DFT results

DD-PBE0 on HSE06 geometries run on diamond cubic Si (Fd-3m), In on Si's site next to interstitial Fe, charge +1, spin 2, about Cs symmetry, nucleus: Si with 3 Si at 2.34 to 2.38 Å, 1 Fe at 2.41 Å and 1 In at 2.65 Å, 2.41 Å from the atom with the most spin, mean of 2 alike (remark: the isotropic part lacks core polarization) finished: isotropic part of the ²⁹Si hyperfine tensor = -1.58 MHz, ²⁹Si anisotropic HFCC A_aniso (A∥ = A_iso + 2A_aniso) = -3.60 MHz
B2GP-PLYP-D3(BJ)//ωB97X-D3(BJ) run on Cl-atom loss on electron ionization of gaseous GaCl3(CO) (products: GaCl2(CO)⁺ + Cl + 2 e⁻) (remark: not checked against measurements) finished: thermochemical threshold at 0 K = 11.69 eV
hybrid DFT (HSE06) run on 4H-SiC (P63mc), interstitial Mn (remark: a lower state may be missing; this method missed its lab check) finished: most positive stable charge state = 2 e, minimum stable charge state = -1 e
r2SCAN-D4//ωB97X-D3(BJ) run on RuH(CO)4(g) dissociating to RuH(CO)3(g) and CO(g) (remark: not checked against measurements) finished: energy required to break the bond at T = 0 K = 1.66 eV
ωB97M-V//ωB97X-D3(BJ) run on gaseous BCl2(NMe3), name: dichloro(trimethylamine)boron finished: proportion of B 2p character in the vertically ionised molecular orbital = 46 %, proportion of Cl 3p character in the vertically ionised molecular orbital = 22 %, proportion of B 2s character in the vertically ionised molecular orbital = 16 %, fraction of the vertically ionized orbital outside the occupied free-atom shells = 11 %, RMS radius of the orbital vacated by vertical ionization = 1.7 Å
detailed balance with unit sticking on r2SCAN+rVV10//rev-vdW-DF2 run on CH3NC(CH3)NCH2 adsorbate on Ru(0001) (remark: the same calculation in rev-vdW-DF2 missed its lab check on binding energies) finished: log10 of the desorption rate constant in s⁻¹ at 200 °C = -20.4, log10 of the desorption rate constant in s⁻¹ at 300 °C = -13.5, log10 of the desorption rate constant in s⁻¹ at 400 °C = -8.8
CCSD(T)//ωB97X-D3(BJ) run on gas-phase dissociative ionization e⁻ + InMe2(SMe) → InMe(SMe)⁺ + CH3 + 2 e⁻ (remark: not checked against measurements) finished: thermochemical threshold at 0 K = 9.04 eV
ωB97M-V/SMD//B3LYP-D4 run on aqueous cleavage of the Si-Si bond of SiF-Si at a corner of a ten-atom cage cut from silicon and capped with H, as on a (111) face (a cluster model of silicon) by F⁻, 3 further explicit waters, etchant at 1 mol/L, associative path (remark: this method missed its lab check; rough, as its top isn't a saddle; B3LYP-D4 and ωB97M-V disagree, so the saddle may be misplaced) finished: gas-phase electronic contribution to ΔG‡ at 25 °C = -85.8 kJ/mol, continuum solvation contribution to the Gibbs energy of activation at 25 °C = 96.7 kJ/mol, zero-point correction to the Gibbs free energy barrier at 25 °C = 3.0 kJ/mol, ΔH_therm contribution to ΔG‡(25 °C) = 0.6 kJ/mol, entropy correction (-TΔS) to the Gibbs activation energy at 25 °C = 55.3 kJ/mol
PBEsol (partly with r2SCAN force constants) + T-matrix and Boltzmann transport run on zinc blende aluminum monophosphide (F-43m, No. 216), substitutional Cu on the Al site (Cu_Al), charge -2, no free-carrier scattering, 1e20 defects/cm³ (remark: the same calculation in r2SCAN missed its lab check on dopants that give free carriers) finished: phonon thermal conductivity at 300 K with the defect's mass mismatch but unchanged force constants = 57.4 W/(m·K)
optB88-vdW//rev-vdW-DF2 run on hydrogen adatom on boron-precovered molybdenum (110) (23.2 × 10¹⁴ B atoms/cm²), 1.12 nm² cell (remark: the same calculation in rev-vdW-DF2 missed its lab check on clean surfaces) finished: formation energy relative to H2(g) = -0.66 eV, change in adsorption energy relative to the clean surface (positive = weaker binding) = 0.01 eV
DFT (r2SCAN) run on amorphous In-Ga oxide (In:Ga = 1:1), O atom (of a hydroxyl; neighbours Ga at 1.86 Å (which has 4 O), In at 2.14 Å (5 O); H at 1.038 Å; 1.04 Å from the defect) at interstitial H (charge +1; as a hydroxyl; nearest metals Ga at 2.4 Å, In at 2.7 Å, Ga at 2.8 Å, In at 2.9 Å and In at 3.1 Å) (remark: such values missed their lab check; a learned potential made the glass; includes a lasting rearrangement of the glass) finished: ¹⁷O C_Q = 6.00 MHz, quadrupole asymmetry parameter η = 0.08
optB88-vdW//rev-vdW-DF2 run on *SiHCl2 → *SiCl2 + *H on NbSi2(10-12) (Si-terminated) (remark: not checked against measurements) finished: reaction energy for separately adsorbed reactants and products = -0.19 eV
r2SCAN+rVV10 run on SiF4 adsorbed on amorphous InGaZnO4 with 6.9 OH per nm², coverage 0.86 per nm², intact (remark: one small patch, and a learned potential made the glass; the surface is metastable, as it has a lower form; a bond of the surface opens) finished: shortest interfacial F-In bond, adsorbate F to substrate In = 2.22 Å, shortest interfacial Si-O bond, adsorbate Si to substrate O = 1.64 Å, largest adsorption-induced change in Si-F bond length = 0.264 Å
scalar-relativistic r2SCAN run on isolated neutral Si–Lu diatomic system, lowest electronic state found, the interaction energy over the bare nuclei's repulsion (remark: not checked against measurements) finished: screening function of the repulsive pair potential at 1.2 Å = 0.00399, screening function of the repulsive pair potential at 1.3 Å = 0.00276, screening function of the repulsive pair potential at 1.4 Å = 0.00190, screening function of the repulsive pair potential at 1.5 Å = 0.00129, screening function of the repulsive pair potential at 1.6 Å = 0.000847, screening function of the repulsive pair potential at 1.8 Å = 0.000267
a collision-limit estimate on r2SCAN-D4//PBE0-D3(BJ) with Lindemann falloff run on the gas-phase reaction AlH(CH3)F → AlHF + CH3 (remark: not checked against measurements) finished: log10 of the upper-bound rate coefficient in s⁻¹ (300 °C, 100 Pa N2 buffer gas) = -12.7
HSE06 on r2SCAN geometries run on amorphous In-Ga-Zn oxide (In:Ga:Zn = 4:2:3), In atom (bonded to 5 O; 3.96 Å from the defect) at an O vacancy (charge 0; the missing O was bonded to 1 In, 1 Ga and 1 Zn; nearest metals Ga at 1.6 Å, Zn at 1.7 Å, In at 2.3 Å, In at 3.0 Å and Zn at 3.1 Å) (remark: such values missed their lab check, which had only other elements; a learned potential made the glass) finished: ¹¹⁵In quadrupolar coupling constant C_Q = -243 MHz